First-principles data

* cubic silicon monotelluride (SiTe) (F-43m): r2SCAN-L (remark: doubtful: it includes the strain energy of another functional's geometry) ΔE relative to Cmc21 661.9 meV atom⁻¹